Computed values

Task: estimate the transition-state theory on rev-vdW-DF2//r2SCAN+rVV10 (no better than guessing on published processes) result for the initial uptake of MoCl5 after the inhibitor 1,2,4-triazole (100 Pa; a layer with a one-molecule gap in each cell wherever it stays) on clean W(110) vs. a-Si3N4 bearing 4.3 NH2/nm² and 4.3 NH/nm² (partial pressure of the precursor: 10 Pa) (remark: this method missed its lab check on sticking probabilities; first steps on ideal surfaces, not a film's selectivity; one patch of a glass that a learned potential made; the slab has a lower form; this approach missed its lab check on selectivity; uptake on Si3N4 may be too high; uptake on W(110) may be too high).
Answer: log10 of the W(110)/Si3N4 uptake rate ratio at 250 °C 0.0, log10 of the W(110)/Si3N4 uptake rate ratio at 400 °C 0.5 and log10 of the W(110)/Si3N4 uptake rate ratio at 550 °C 5.5

Q: What does transition-state theory on ωB97M-V//PBE0-D3(BJ) give for the gas-phase reaction Al(OtBu)3 → Al(OH)(OtBu)2 + Me2C=CH2 (remark: not checked against measurements)?
A: The log10 of the high-pressure-limit unimolecular rate constant k∞ in s⁻¹ at 200 °C is -13.6, the log10 of the high-pressure-limit unimolecular rate constant k∞ in s⁻¹ at 300 °C is -8.7 and the log10 of the high-pressure-limit unimolecular rate constant k∞ in s⁻¹ at 400 °C is -5.3.

Q: What does PBEsol ΔSCF on r2SCAN+rVV10 geometries give for a Hf atom (in C6H17HfN2O; bonded to O and 2 N, and to 3 O of the surface) of the adsorbed product of the step O-Hf(NEtMe)3* + H2O → O-Hf(NEtMe)2(OH)* + HNEtMe (earlier: Hf(NEtMe)4 binds at O-H and loses NEtMe as HNEtMe) on (0001)-oriented α-Al2O3 with its surface hydroxylated to 15.3 bridging OH per nm² (adsorbed at a surface density of 0.73 × 10¹⁴ per cm²) (remark: not checked against measurements; the product may have lower forms; less sure for a transition metal in a compound)?
A: The Hf 4f7/2 BE shift (ref. Hf bound to 4 N in gaseous TEMAH) is -0.66 eV.

Task: estimate the ωB97M-V/SMD//B3LYP-D4 result for the aqueous cleavage of the Si-Si bond of Si(SiH3)2(OH)-SiH3 (a cluster model of silicon) by HF (4 further explicit waters, etchant at 1 mol/L, associative path) (remark: this method missed its lab check).
Answer: electronic energy ΔE of the prereaction complex referenced to the free reactants -36.1 kJ/mol, electronic energy change from the separated reactants to the first transition state (forming the Si-F bond) 1.1 kJ/mol, ΔE_el (separated reactants → INT1 adduct) -7.7 kJ/mol, relative electronic energy of TS2 (Si–Si scission, separated reactants = 0) 23.6 kJ/mol, electronic energy of the second intermediate (bond cleaved, new group on the central atom) relative to the separated reactants 27.4 kJ/mol and ΔE(TS3, H transfer) relative to isolated reactants 36.3 kJ/mol

Q: What does transition-state theory on ωB97M-V//r2SCAN+rVV10 give for the reaction C5H7O2* + H* → Hacac at a full inhibitor layer of acetylacetone (enol) (bound by Hacac + OH* → C5H7O2* + H2O; 3.3 per nm²) on amorphous HfO2 with 6.7 OH/nm² (cell footprint 1.19 nm²) (remark: r2SCAN+rVV10 missed its lab check on layers' densities and losses; one patch of a glass that a learned potential made; the loss may only thin the layer)?
A: The log10 of the net turnover frequency in s⁻¹ at 150 °C, neglecting competing reactions is -14.7, the log10 of the net turnover frequency in s⁻¹ at 250 °C, neglecting competing reactions is -8.2, the log10 of the net turnover frequency in s⁻¹ at 350 °C, neglecting competing reactions is -3.8 and the log10 of the net turnover frequency in s⁻¹ at 450 °C, neglecting competing reactions is -0.6.

Task: estimate the HISS result for the complex formed by a silicon dopant on a gallium site and a nitrogen vacancy (Si_Ga–V_N) in hexagonal GaN (net magnetization 1 μB (q = +3), 0 μB (q = +2), metastable geometry for q = +2) (remark: one charge is never the lowest (negative U); the pair isn't bound at some charges; such values missed their lab check).
Answer: E(q = +3, R_eq of q = +2) − E(q = +3, R_eq of q = +3) 1.03 eV, S (q = +3, from the q = +2 geometry) 41, effective phonon energy ħΩ in charge state +3, along the +3/+2 configuration coordinate 23 meV, E(q = +2, R_eq of q = +3) − E(q = +2, R_eq of q = +2) 1.09 eV, S (q = +2, from the q = +3 geometry) 39 and effective phonon energy ħΩ in charge state +2, along the +3/+2 configuration coordinate 25 meV

Task: estimate the r2SCAN on r2SCAN+rVV10 geometries result for a surface N atom (bonded to H and Si, and to Hf of the adsorbate; accepting an H bond from N; 0.1 Å above the adsorbate-free surface's top heavy atom) beside the adsorbed product of the step N-Hf(NEtMe)3* + NH3 → N-Hf(NH2)(NEtMe)2* + HNEtMe (earlier: Hf(NEtMe)4 binds at N-H and loses NEtMe as HNEtMe) on β-Si3N4(0001) with 6.0 NH2 and 6.0 NH per nm² (coverage 0.67 per nm²) (remark: the product may have lower forms).
Answer: ground-state Bader charge of N -1.80 e and N Bader charge (core-hole state, incl. hole charge) -1.47 e

Q: What does r²SCAN give for a Zn atom (bonded to 4 O; 2.78 Å from the defect) at interstitial H (charge -1; as a hydroxyl; nearest metals Ga at 2.4 Å, Zn at 2.8 Å, In at 2.9 Å, Ga at 3.0 Å and Ga at 3.2 Å) in low-density a-InGaZnO4 (ρ = 5.24 g/cm³) (remark: such values missed their lab check; a learned potential made the glass; it may ionize in a larger cell; metals trap two of the electrons, and in HSE06 such forms are almost never as stable as charge +1; includes a lasting rearrangement of the glass)?
A: The ⁶⁷Zn C_Q is -32.9 MHz and the η (EFG) is 0.44.

Task: estimate the HSE result for the complex formed by a boron dopant on a silicon site and a carbon dopant on an oxygen site (B_Si–C_O) in low quartz (SiO2) (charge -1, spin 1, about C1 symmetry, nucleus: O with 1 B at 1.47 Å and 1 Si at 1.58 Å, 2.53 Å from the atom with the most spin).
Answer: ¹⁷O principal hyperfine coupling constant (smallest in magnitude) -0.26 MHz, intermediate-magnitude principal value of the ¹⁷O hyperfine tensor -1.01 MHz, largest-magnitude principal value of the ¹⁷O hyperfine tensor -6.76 MHz and core spin-polarisation contribution to A_iso(¹⁷O) 1.75 MHz

Q: What does PBE0-D3(BJ)//ωB97X-D3(BJ) give for the gas-phase dissociative ionization e⁻ + SeH(tBu) → SeH⁺ + tBu + 2 e⁻ (remark: not checked against measurements)?
A: The 0 K thermochemical threshold energy is 12.20 eV.

Task: estimate the r²SCAN result for Al at the (10-12)[1-210] symmetric tilt grain boundary in hcp Ru (substituting for Ru 2.9 Å from the boundary plane, one solute atom per 0.69 nm²) (remark: this method missed its lab check).
Answer: segregation energy relative to a substitutional site in bulk Ru (negative = favorable segregation) -0.21 eV

Q: What does HISS give for H_i in the interfacial region of Si4O5N2 on Si(001) (0.9 Å into Si from interface 2, 1 N bond(s) at q = +1, 1 Si bond(s) at q = -1) (remark: one site in one model; shallow levels aren't counted; its depth differs with its charge)?
A: The energetically favored charge state with E_F at the VBM of silicon is 1 e and the charge state of lowest formation energy at the Si conduction band minimum is -1 e.